DFT results

| Crystal | Case | Functional | Remark | Zinc-67 quadrupolar coupling C_Q [MHz] |
|---|---|---|---|---|
| low-density amorphous InGaZnO4 (5.53 g/cm³) | Zn atom (bonded to 4 O; 3.85 Å from the defect) at an O vacancy (charge +2; the missing O was bonded to 2 In and 1 Ga; nearest metals In at 2.1 Å, In at 2.5 Å, Ga at 2.6 Å, Ga at 3.2 Å and Zn at 3.6 Å) | HSE06 on r²SCAN geometries | such values missed their lab check; a learned potential made the glass; includes a lasting rearrangement of the glass | 22.9 |